Simulation summary

Within hybrid DFT (HSE06), a neutral Al-site vacancy (VAl) (site 4 of 7) in Al7P6As (Cm, monoclinic) (calculated in a cell of 42 atoms) is found to have a calculated widest gap near the Fermi level of 1.028 eV, a calculated gap between filled and empty levels of 0.461 eV and a largest spin moment on one atom of 0.274 μB.
A neutral Se vacancy in Zn2SeTe (R3m) (28-atom cell) was studied in PBE0@PBE, where its calculated widest gap near the Fermi level equals 2.709 eV and its calculated gap between filled and empty levels equals 2.709 eV. In experiments on undoped ZnSe0.5Te0.5 (alloy, F-43m), the band gap is 2.3 eV.